{"formula": "Al-doped anatase TiO2 with 2 Al substituting for Ti and 1 oxygen vacancy per 12 formula units", "case": "most stable configuration found, cell and ions fully relaxed, C2/m symmetry, ideal anatase axes (a ≤ b)", "xc": "PBEsol on r2SCAN+rVV10 geometries", "remark": "not checked against measurements", "mean Born effective charge of Ti along a [e]": 5.92, "mean Born effective charge of Ti along b [e]": 5.73, "mean Born effective charge of Ti along c [e]": 5.47, "mean Born effective charge of Al along a [e]": 3.85, "mean Born effective charge of Al along b [e]": 2.82, "mean Born effective charge of Al along c [e]": 3.45}
{"formula": "rutile TiO2", "case": "(111) film strained 25% of the way to the lattice of WO2, space group C2/c, the ideal rutile cell's axes a ≤ b", "xc": "PBEsol on r2SCAN+rVV10 geometries", "remark": "not checked against measurements", "mean Born effective charge of Ti along a [e]": 6.01, "mean Born effective charge of Ti along b [e]": 6.01, "mean Born effective charge of Ti along c [e]": 7.57, "mean Born effective charge of O along a [e]": -3.01, "mean Born effective charge of O along b [e]": -3.01, "mean Born effective charge of O along c [e]": -3.78}